Computed values

Q: What does HSE06 give for monoclinic La$_{4}$Zr$_{3}$ScBi$_{2}$Sb$_{2}$ (space group C2, #5)?
A: The ΔE$_{f}$ is -0.85 eV per atom.

Q: What does SCAN+rVV10 give for triclinic HfPt$_{2}$Se$_{4}$TeS (space group P1, #1) (remark: doubtful: it includes the strain energy of another functional's geometry)?
A: The ΔE$_{f}$ is -0.76 eV per atom.

Task: estimate the PBEsol result for monoclinic Ti$_{2}$Nb$_{2}$CN$_{3}$ (space group C2/m, #12).
Answer: ΔE$_{f}$ -1.38 eV per atom

Q: What does r2SCAN+SOC give for CsYCdBr6 (space group P312) (remark: doubtful: it includes the strain energy of another functional's geometry)?
A: The ΔE$_{f}$ is -1.91 eV per atom.

Task: estimate the MACE-MPA-0 (machine-learned potential) result for tetragonal Sr$_{2}$MgRhO$_{6}$ (space group I4/m, #87) (remark: not the ground state).
Answer: ΔE$_{f}$ -2.11 eV per atom

Q: What does r2SCAN give for monoclinic SrAuSbSe$_{3}$ (space group P2$_{1}$/m, #11) (remark: doubtful: it includes the strain energy of another functional's geometry)?
A: The ΔE$_{f}$ is -0.86 eV per atom.

Task: estimate the HSE06 result for orthorhombic PdPt$_{4}$Ag$_{3}$ (space group Amm2, #38) (remark: doubtful: it includes the strain energy of another functional's geometry).
Answer: ΔE$_{f}$ -0.06 eV per atom

Q: What does vdW-DF-C09 give for orthorhombic Ni$_{6}$TiSi$_{3}$Ge (space group Amm2, #38) (remark: doubtful: it includes the strain energy of another functional's geometry)?
A: The ΔE$_{f}$ is -0.55 eV per atom.

Q: What does MACE-MPA-0 (machine-learned potential) give for YBiO3 (space group R-3)?
A: The ΔE$_{f}$ is -2.50 eV per atom.

Task: estimate the SOGGA result for Au2C3SeS2 (space group P-1) (remark: doubtful: it includes the strain energy of another functional's geometry).
Answer: ΔE$_{f}$ 0.19 eV per atom

Task: estimate the HSE06 result for tetragonal LaAu$_{2}$ZnAl (space group I$\bar{4}$m2, #119) (remark: doubtful: it includes the strain energy of another functional's geometry).
Answer: ΔE$_{f}$ -0.68 eV per atom

Task: estimate the vdW-DF result for antiperovskite Ba3SnO (space group Pm-3m) (remark: doubtful: it includes the strain energy of another functional's geometry).
Answer: ΔE$_{f}$ -1.63 eV per atom

Q: What does HSE06 give for orthorhombic Ra$_{2}$ZnBi$_{2}$ (space group Ibam, #72) (remark: doubtful: it includes the strain energy of another functional's geometry)?
A: The ΔE$_{f}$ is -0.80 eV per atom.

Task: estimate the PBEsol result for rhombohedral Pt$_{6}$Al$_{5}$In$_{3}$Si (space group R3, #146).
Answer: ΔE$_{f}$ -0.72 eV per atom

Task: estimate the PET-MAD-S 1.6 (machine-learned potential) result for orthorhombic YSc$_{2}$N$_{3}$ (space group Cmcm, #63).
Answer: ΔE$_{f}$ -2.00 eV per atom

Task: estimate the rMS-RPBEl result for monoclinic RhSb$_{3}$Se$_{4}$S$_{4}$ (space group C2/m, #12) (remark: doubtful: it includes the strain energy of another functional's geometry).
Answer: ΔE$_{f}$ -0.12 eV per atom